formula & case & theory & remark & result \\
\hline
clean RuAl(110) slab & N atom (in C4H12N2Si; bonded to 2 C and Si) of reacted SiH2(NMe2)2 (split into C4H12N2Si (on Al and Ru) and 2 × H (on Ru)), surface coverage 1.00 nm⁻² & PBEsol ΔSCF on r2SCAN+rVV10 geometries & not checked against measurements; other products may be lower & core-level N 1s binding-energy shift (relative to N bonded to 2 C and Si in gaseous SiH2(NMe2)2, after adding the adsorbate-free surface's work function) -1.00 eV \\
gaseous Cu(allyl)2⁺ & singlet, cation of: bis(allyl)copper & ωB97X-D3(BJ) & - & shortest center-to-ligand Cu-C distance 2.026 angstrom; longest Cu–C distance from the central atom to a ligand 2.043 angstrom; allyl-Cu-allyl angle 180 degrees \\